HfTaSi in Fmmm, (110) surface, 6.7 Å film
functional: WC
workfunction: 3.5 eV

GeSb2Te4, cadmium dopant on an antimony site (site 1 of 2) in a sheet, 1 out of 8
functional: HSE03
calculated maximum gap around the Fermi energy: 0.631 eV
calculated HOMO-LUMO gap: 0.000 eV

CdCl2 (001) in Pnnm, 5.8-Å-thick slab
functional: HSE06
EA: 4.5 eV

wurtzite GaP (11-20) in P63mc, 9.7-Å-thick slab
functional: PBEsol
E_vac − E_VBM: 5.5 eV
observed: GaP (F-43m): ionisation energy = 6.01 eV

3R-MoS2, 2D sheet, 4 layers thick
functional: r2SCAN
calculated minimum direct energy gap: 1.634 eV

Y2LuScO6 in P3m1, fluorine dopant on an oxygen site (next to 1 Lu and 3 Y), 1 out of 18
functional: PBE
lattice parameter a: 3.588 Å
cell parameter along the c axis: 11.63 Å
avg. dopant–NN distance (4 neighbors): 2.327 Å
volumetric strain based on volume per atom: 1.166 %

NaCl-type ScS (110), 5.5-Å-thick slab
functional: CHGNet 0.3.0 (machine-learned potential)
surface formation energy: 0.5 J m-2

TaN, film with its surfaces parallel to the (11-20) planes, t ≈ 7 Å, outermost Ta atoms replaced with W
functional: PBEsol
mean nearest-neighbor separation: 2.123 Å
vertical distance between the top and bottom atoms: 5.556 Å
minimum distance d_min from a substitution site to any atom in the rest of the slab: 2.031 Å

AgCuAl2 in P4mm, (110) surface, 6.0 Å film
functional: PBE
remark: doubtful: it includes the strain energy of another functional's geometry
surface formation energy: 1.0 J m-2

LaNi2Si2 (100) in I4/mmm, 4.1-Å-thick slab
functional: r2SCAN
remark: doubtful
DOS near E_F (about ±0.2 eV): 0.774 states/eV per atom

Mo4SSeTe6 in Pm
functional: vdW-DF-cx
remark: doubtful: it includes the strain energy of another functional's geometry
enthalpy of formation: -0.4 eV per atom

LiGaS2 in Pna21, (100) surface, 13.1 Å film
functional: PBE+D3(BJ)
E_vac − E_VBM: 6.1 eV

3C-SiC (110), H-capped slab of thickness 6.2 Å
functional: PBE
excess energy per unit surface area vs. the bulk and free H2 molecules: -0.111 J m-2

TaNbW2Mo2 in Amm2
functional: LDA
remark: doubtful: it includes the strain energy of another functional's geometry
enthalpy of formation: -0.1 eV per atom

CoCu2 in Fm-3m
functional: MEAM (force field)
bulk modulus B_0: 104 GPa

zinc-blende GaN, neutral nitrogen vacancy defect, 32-atom supercell
functional: PBEsol
remark: doubtful
net spin magnetization integrated over the cell: 0.413 Bohr magnetons
largest local spin magnetic moment μ_spin: 0.010 Bohr magnetons

Sb2Se2Te in R3m, 2D sheet, 2 layers thick
functional: r²SCAN+D3(BJ)
mean nearest-neighbor separation: 2.904 Å
vertical distance between the top and bottom atoms: 16.84 Å
average spacing between neighboring layers: 9.899 Å

β-Sn3N4
functional: PET-OMat-S (machine-learned potential)
elastic stiffness constant C44: 20.21 GPa

YPtGa in P-62m
functional: r2SCAN
lattice parameter a: 7.344 Å
cell parameter along the c axis: 3.765 Å
crystal density: 10.02 g/cm3
mean nearest-neighbor separation: 2.771 Å
minimum atomic pair distance r_min: 2.659 Å

TaNbCP in P-6m2
functional: PBE
average volume per atom: 17 Å^3/atom

ZrTaIr2Si2 in Pmn21, (100) surface, 7.7 Å film
functional: LDA
workfunction: 4.5 eV

HfSeTe, 2D sheet
functional: PBEsol
lattice parameter a: 3.798 Å
vertical distance between the top and bottom atoms: 3.340 Å

InGa2As2Sb in P3m1, (11-20) surface, 6.4 Å film
functional: PBEsol
calculated minimum direct energy gap: 0.440 eV

SnGeS2 in Pmc21, 2D sheet, 1 monolayer
functional: LDA
remark: doubtful
EA: 3.4 eV